crystal	system	theory	remark	result
α-quartz SiO2(0001) with 9.7 geminal silanols per nm², after adsorbing 4.2 HF per nm²	1.44 nm² cell	HSE06//r²SCAN+rVV10	a rebuilt layer, which a real surface needn't reach	vacuum potential energy step change from the unmodified surface, relative to the deep-slab potential -0.47 eV
a-Si<sub>3</sub>N<sub>4</sub> with 4.3 NH<sub>2</sub>/nm² and 4.3 NH/nm²	RuO4 adsorbed on a full inhibitor layer of octylphosphonic acid (bound by OctPO3H2 + NH2* → PC8H18O3* + NH3; 4.3 per nm²), 1.16 nm² cell	optB88-vdW//r²SCAN+rVV10	not checked against measurements; one patch of a glass that a learned potential made; the slab has a lower form	non-dissociative adsorption energy (negative if bound) -0.48 eV